InGaZnO4 in the amorphous phase, Ga atom (neighbours O at 1.90, 1.91 and 2.01 Å; nearest metal Ga at 2.71 Å; 3.34 Å from the defect) with the most spin in its sphere at an O vacancy (charge +1; the missing O was bonded to 2 Ga and 1 Zn; nearest metals Ga at 1.1 Å, Zn at 2.1 Å, Ga at 2.8 Å, Ga at 3.0 Å and Ga at 3.2 Å) by HSE06 on r²SCAN geometries (remark: a learned potential made the glass; this form is never the stable one in HSE06) -> s-channel spin population in the atom's projector augmented-wave sphere 0.239 electrons, p-orbital spin population in the atom's PAW sphere 0.132 electrons, spin-up minus spin-down d occupation in the atom's PAW sphere -0.002 electrons